Simulation summary

Cu$_{2}$YLaO$_{4}$ in C2/m, no. 12 by DFT (PBE) → energy of formation -2.4 eV per atom
ordered WS$_{1.25}$Se$_{0.75}$ in P3m1, no. 156, -1.5% biaxial strain in the (0001) plane, other dimensions held by PBE+D3(BJ) → hole mass (harmonic mean over directions) 0.917 m_e, energy relative to the unstrained cell 8.073 meV/atom, mean in-plane stress, positive in tension -4.574 GPa
MoSnSe$_{4}$ in P2/m, no. 10 by MACE-MPA-0 (machine-learned potential) (remark: doubtful: it includes the strain energy of another functional's geometry) → energy of formation -0.3 eV per atom
ordered Sn$_{0.1}$Si$_{0.9}$ in I$\bar{4}$m2, no. 119 by PW91 → volume 22 Å³ per atom